(SCl3)(AsF6) (space group P2_12_12_1, #19) by r2SCAN+rVV10 shifted to the HSE06 gap => onset of direct absorption at 1 per μm 5.25 eV, calculated onset above band gap 0.04 eV, onset of direct absorption at 10 per μm 5.72 eV, direct absorption at 589 nm 0.00 per μm, efficiency of an ideal solar cell 0.5 μm thick by direct absorption 0.0 %
KNd(CO3)2 (space group Pmn21) by r2SCAN shifted to the HSE06 gap (remark: 4f levels left out) => onset of direct absorption at 1 per μm 6.51 eV, calculated onset above band gap 0.23 eV, onset of direct absorption at 10 per μm 7.53 eV, direct absorption at 589 nm 0.00 per μm, efficiency of an ideal solar cell 0.5 μm thick by direct absorption 0.0 %
K2CaZr3O8 (space group R3m) by r2SCAN shifted to the HSE06 gap => onset of direct absorption at 1 per μm 5.93 eV, calculated onset above band gap 0.13 eV, onset of direct absorption at 10 per μm 6.16 eV, direct absorption at 589 nm 0.00 per μm, efficiency of an ideal solar cell 0.5 μm thick by direct absorption 0.0 %
NaAuF4 (sodium gold fluoride) (space group I4/mcm, #140) by r2SCAN shifted to the HSE06 gap => onset of direct absorption at 1 per μm 4.60 eV, calculated onset above band gap 0.36 eV, onset of direct absorption at 10 per μm 6.37 eV, direct absorption at 589 nm 0.00 per μm, efficiency of an ideal solar cell 0.5 μm thick by direct absorption 0.0 %
orthorhombic Y(CO3)(OH) by r2SCAN shifted to the HSE06 gap => onset of direct absorption at 1 per μm 7.44 eV, calculated onset above band gap 0.18 eV, onset of direct absorption at 10 per μm 7.84 eV, direct absorption at 589 nm 0.00 per μm, efficiency of an ideal solar cell 0.5 μm thick by direct absorption 0.0 %
Al2SeSBr2 (space group Cm, #8) by r2SCAN+rVV10 shifted to the HSE06 gap => onset of direct absorption at 1 per μm 4.70 eV, calculated onset above band gap 0.58 eV, onset of direct absorption at 10 per μm 5.36 eV, direct absorption at 589 nm 0.00 per μm, efficiency of an ideal solar cell 0.5 μm thick by direct absorption 0.0 %
Na5LiNi2(CO3)2(PO4)2 (space group Pm, #6) by r2SCAN+U shifted to the HSE06 gap => onset of direct absorption at 1 per μm 5.44 eV, calculated onset above band gap 0.06 eV, onset of direct absorption at 10 per μm 5.85 eV, direct absorption at 589 nm 0.00 per μm, efficiency of an ideal solar cell 0.5 μm thick by direct absorption 0.0 %
CdGe2Br6 (space group C2/m, #12) by r2SCAN+rVV10 shifted to the HSE06 gap => onset of direct absorption at 1 per μm 3.38 eV, calculated onset above band gap 0.15 eV, onset of direct absorption at 10 per μm 3.85 eV, direct absorption at 589 nm 0.00 per μm, efficiency of an ideal solar cell 0.5 μm thick by direct absorption 1.8 %
FrMnVF6 (francium manganese vanadium fluoride) (space group Imma, #74) by r2SCAN+U shifted to the HSE06 gap => onset of direct absorption at 1 per μm 3.45 eV, calculated onset above band gap 0.09 eV, onset of direct absorption at 10 per μm 6.91 eV, direct absorption at 589 nm 0.00 per μm, efficiency of an ideal solar cell 0.5 μm thick by direct absorption 1.0 %
C3H16N6O2S3 (space group C2/c, #15) by r2SCAN+rVV10 shifted to the HSE06 gap => onset of direct absorption at 1 per μm 4.91 eV, calculated onset above band gap 0.06 eV, onset of direct absorption at 10 per μm 4.95 eV, direct absorption at 589 nm 0.00 per μm, efficiency of an ideal solar cell 0.5 μm thick by direct absorption 0.0 %
CmBrCl2 (space group Pm) by r2SCAN+rVV10 shifted to the HSE06 gap => onset of direct absorption at 1 per μm 5.09 eV, calculated onset above band gap 0.04 eV, onset of direct absorption at 10 per μm 5.18 eV, direct absorption at 589 nm 0.00 per μm, efficiency of an ideal solar cell 0.5 μm thick by direct absorption 0.0 %
ordered RbI0.25Cl0.75 (space group I4/mmm, #139) by r2SCAN+rVV10 shifted to the HSE06 gap => onset of direct absorption at 1 per μm 5.53 eV, calculated onset above band gap 0.08 eV, onset of direct absorption at 10 per μm 6.43 eV, direct absorption at 589 nm 0.00 per μm, efficiency of an ideal solar cell 0.5 μm thick by direct absorption 0.0 %
C16H28Cl2N4NiO8 (space group P-1, #2) by r2SCAN+rVV10 shifted to the HSE06 gap => onset of direct absorption at 1 per μm 5.30 eV, calculated onset above band gap 0.45 eV, onset of direct absorption at 10 per μm 5.66 eV, direct absorption at 589 nm 0.00 per μm, efficiency of an ideal solar cell 0.5 μm thick by direct absorption 0.0 %
LiGd4AuO8 (lithium gadolinium gold oxide) (space group Cmmm, #65) by r2SCAN shifted to the HSE06 gap => onset of direct absorption at 1 per μm 4.54 eV, calculated onset above band gap 0.91 eV, onset of direct absorption at 10 per μm 5.22 eV, direct absorption at 589 nm 0.00 per μm, efficiency of an ideal solar cell 0.5 μm thick by direct absorption 0.1 %
RaLa2Cr2O7 (radium lanthanum chromium oxide) (space group I4/mmm, #139) by r2SCAN+U shifted to the HSE06 gap => onset of direct absorption at 1 per μm 4.16 eV, calculated onset above band gap 0.28 eV, onset of direct absorption at 10 per μm 4.83 eV, direct absorption at 589 nm 0.00 per μm, efficiency of an ideal solar cell 0.5 μm thick by direct absorption 0.0 %
C6H6CdCl2N4 (space group P2_1/c, #14) by r2SCAN+rVV10 shifted to the HSE06 gap => onset of direct absorption at 1 per μm 4.23 eV, calculated onset above band gap 0.01 eV, onset of direct absorption at 10 per μm 4.23 eV, direct absorption at 589 nm 0.00 per μm, efficiency of an ideal solar cell 0.5 μm thick by direct absorption 0.0 %